Calculated properties

* GaBN2 in P3m1, #156: SCAN energy of formation -0.5 eV/atom
* WMoGeSi3 in Amm2, #38: DFT-PBEsol energy of formation -0.4 eV/atom